First-principles data

With GGA-PBEsol, we obtain for LaLu5Al2O12 [Cm] (remark: doubtful) a directional harmonic mean hole mass ⟨1/m_h*⟩⁻¹ of 2.085 m0. Calculations on YLuSiGeO7 [P1] with GGA-PBEsol yield a directional harmonic mean hole mass ⟨1/m_h*⟩⁻¹ of 2.732 m0 and a formation energy referenced to the C2 phases of YLuGe2O7 and YLuSi2O7 of 6.056 meV per atom.